Calculated properties

| Formula | Symmetry | System | Theory | Remark | Result |
|---|---|---|---|---|---|
| second intermediate in the aqueous cleavage of the Si-O bond of SiF3-OH by water | - | 3 further explicit waters, in pure water, associative path; at this point: adduct | B3LYP-D4/C-PCM | - | Si(central)–O(leaving) bond length 1.674 Å |
| non-crystalline In–Ga–Zn oxide with [In]:[Ga]:[Zn] = 1:3:6 | - | Zn atom (bonded to 4 O; 2.51 Å from the defect) at interstitial H (charge +1; as a hydroxyl; nearest metals Zn at 2.5 Å, Zn at 2.5 Å, In at 2.7 Å, Ga at 2.9 Å and Zn at 3.0 Å) | r²SCAN | not checked against measurements; a learned potential made the glass; the structure isn't a minimum in HSE06; without the cell's charged background, about 0.2 eV higher per unit of positive charge; with the core hole its sign may differ | initial-state contribution to the Zn 1s binding energy shift from the average over Zn atoms in the defect-free film 0.05 eV; initial-state Zn 1s core-level shift (CLS) from the same atom's binding energy in the pristine structure 0.32 eV |
| gas-phase silylation RhCp(CO)2 + SiH4 → Rh(SiH3)(CO)2 + CpH | - | - | ωB97X-D3(BJ) | - | S(TS) − ΣS(isolated starting reactants) at 298 K and 1 bar for step 2 of 2 on the singlet path -136.5 J/(mol K); zero-point vibrational energy (ZPVE) of the transition state relative to the separated reactants for singlet step 2 of 2 -1.7 kJ/mol |
| gold cluster (n = 5) on a bare ZrN(100) substrate | - | lowest-energy 2D structure, lying flat | r2SCAN+rVV10 | - | minimum Au-Au interatomic distance in the cluster 2.60 Å; nearest-neighbour distance to surface Zr 2.73 Å; Bader charge transfer from the cluster to the support (positive when the cluster loses electrons) -2.22 e; m_s of the cluster (Hirshfeld, net) 0.0 μB; E_adh (vs. isolated cluster at its as-adsorbed geometry, positive if bound) 10.82 eV |
| unsupported (1̄11) nanosheet comprising 5 cationic layers of m-ZrO₂ (P21/c) | - | pristine surface, (1×2) cell | r2SCAN+rVV10 | this method missed its lab check | cation interlayer relaxation Δd_1,2 vs. bulk (counted from the surface inward, top and bottom averaged) 0.5 %; cation interlayer relaxation Δd_2,3 vs. bulk (counted from the surface inward, top and bottom averaged) 0.2 % |
| reaction CO* → C* + O* on Si-terminated TaSi₂(101̄2) | - | - | harmonic transition-state theory on RPBE//rev-vdW-DF2 | - | log10(k_1/s⁻¹), forward step, T = 200 °C -2.9; log10(k_1/s⁻¹), forward step, T = 300 °C -0.4; log10(k_1/s⁻¹), forward step, T = 400 °C 1.4; log10 of the reaction probability per incident gas molecule at 300 °C -7.5 |
| CaBe₂Ge₂ | P4/nmm | relaxed using the r2SCAN functional | HSE | - | (ρ₀λ)_a, constant mean free path 15.2 ×10⁻¹⁶ Ω m²; c-axis ρ₀λ figure of merit in the constant-mean-free-path approximation 130 ×10⁻¹⁶ Ω m²; resistivity scaling figure of merit ρλ (constant-λ approximation, from orientation-averaged σ) 21.6 ×10⁻¹⁶ Ω m² |
| amorphous InGaZnO4 of low density (5.53 g/cm³) | - | Ga atom (bonded to 4 O at 1.82 to 1.85 Å), defect-free, quenched sample 3 | r²SCAN | such values missed their lab check; a learned potential made the glass | gallium-71 quadrupolar coupling C_Q 11.5 MHz; quadrupolar asymmetry parameter η_Q 0.75 |